DFT results

[DD-PBE0 on HSE06 geometries] tetragonal strontium titanate, tungsten atom occupying a titanium lattice site, q = +1, S = 1/2, approximately C1 symmetry (remark: some of the distortion may be the host's own): spin population summed over all O atoms = 0.11 electrons, spin population summed over all Sr atoms = 0.02 electrons, spin population summed over all Ti atoms = 0.51 electrons, spin population summed over all W atoms = 0.36 electrons
[HSE06] monoclinic zirconia (P2₁/c), tantalum atom occupying a zirconium lattice site next to an yttrium atom occupying a zirconium lattice site, q = -1, S = 1/2, approximately C1 symmetry: spin population summed over all O atoms = 0.24 electrons, spin population summed over all Ta atoms = 0.65 electrons, spin population summed over all Y atoms = 0.00 electrons, spin population summed over all Zr atoms = 0.11 electrons
[HSE06] α-quartz silica (P3₂21), rhenium atom occupying a silicon lattice site, q = 0, S = 1/2, approximately C2 symmetry: spin population summed over all O atoms = 0.24 electrons, spin population summed over all Re atoms = 0.73 electrons, spin population summed over all Si atoms = 0.02 electrons